Computed values

Formula & Symmetry & Case & Functional & Result & lab value \\
\hline
VMoP$_{2}$ & P-3m1 & - & DFT-r2SCAN & resistivity at 300 K 22.0 μΩ cm & - \\
GaAl3N3P & Amm2 & at 5 GPa & ωB97X & volume 12.4 Å³ per atom & - \\
Pb$_{5}$S$_{2}$Se$_{2}$Te & R3m & - & DFT-PBEsol & shear modulus (Hill average) 30.27 GPa; Young's modulus (Hill average) 76.50 GPa; elastic constant C11 92.73 GPa; elastic constant C12 27.96 GPa; elastic constant C13 42.03 GPa & - \\
Au$_{2}$B & Pnnm & - & DFT-r2SCAN & energy of formation 0.51 eV per atom & - \\
CsBiSTe & R3m & - & PBEsol0+SOC & lowest optical phonon at the zone centre (negative if imaginary) 22.01 cm⁻¹ & - \\
Al$_{2}$PAs & P3m1 & -1.2% biaxial strain in the (0001) plane & DFT-PBEsol & energy relative to the unstrained cell 3.517 meV/atom; mean in-plane stress, positive in tension -2.158 GPa & - \\
Sc2S3 & Pnma & - & DFT-HSE06 & computed smallest direct gap 1.025 eV & Sc2S3 (Fddd): band gap = 2.8 eV \\
Ca$_{4}$H$_{6}$BrCl & C2/m & - & DFT-r2SCAN & shortest distance from Ca to its first shell of neighbours 2.224 Å; longest distance from Ca to its first shell of neighbours 2.648 Å & - \\